DFT results

| Formula | Symmetry | Theory | Density of states within about 0.4 eV of the Fermi level [states/eV per atom] |
|---|---|---|---|
| Hf9TaNb2O3 | P-3m1 | PBEsol | 0.682 |
| InGa2BAs4 | R3m | r2SCAN | 0.037 |